First-principles data

| compound | space group | theory | computed Eg [eV] |
|---|---|---|---|
| Cu2MnN2 | P-3m1 | hybrid DFT (HSE06) | 0.00 |